First-principles data

Zr6PtSn (space group Pm-3, #200) by HSE06 (remark: doubtful: it includes the strain energy of another functional's geometry) => formation energy -0.5 eV per atom
Pb2Cd2S3Se (space group R3m) by MACE-MPA-0+D3(BJ) (machine-learned potential) => formation energy -0.6 eV per atom
Fe2TlS2 (space group I4/mmm, #139) by PET-OMat-S (machine-learned potential) => formation energy -0.4 eV per atom
Cs2SnIClBr2 (space group Pm) by HSE06 => formation energy -1.4 eV per atom
Pb2CdSn3S6 (space group C2/m, #12) by GAM (remark: doubtful: it includes the strain energy of another functional's geometry) => formation energy -0.3 eV per atom
Ba2LiAuIn4 (space group Amm2) by r2SCAN => formation energy -0.5 eV per atom
YZnIn (space group P63/mmc) by PBEsol => formation energy -0.5 eV per atom
MnCo2Tl3 (space group P4/mmm, #123) by HSE06 (remark: doubtful) => formation energy 0.3 eV per atom
Be8HfNb3 (space group Fmmm) by PBEsol+SOC => formation energy -0.2 eV per atom
BiTe2 (space group C2/m, #12) by r2SCAN => formation energy -0.2 eV per atom
LaY3Zn3Ga (space group R-3m, #166), ordered R-3m structure with 50% unlike-atom pairs by BEEF-vdW (remark: doubtful: it includes the strain energy of another functional's geometry) => formation energy -0.4 eV per atom
Hf5Al2C3 (space group R-3m, #166) by AM05 (remark: doubtful: it includes the strain energy of another functional's geometry) => formation energy -0.8 eV per atom
C6H8Cl2N2Pd (space group P2/c, #13) by PBEsol (remark: doubtful: it includes the strain energy of another functional's geometry) => formation energy -0.2 eV per atom
SrSn2Te3 (space group Immm, #71) by RPA@r2SCAN (remark: doubtful: it includes the strain energy of another functional's geometry) => formation energy -0.8 eV per atom
CdHg3S2TeSe (space group Imm2, #44), ordered Imm2 structure with 100% unlike-atom pairs by r2SCAN (remark: doubtful) => formation energy -0.3 eV per atom
CaLi4P2 (space group R-3m, #166) by MS2 (remark: doubtful: it includes the strain energy of another functional's geometry) => formation energy -0.9 eV per atom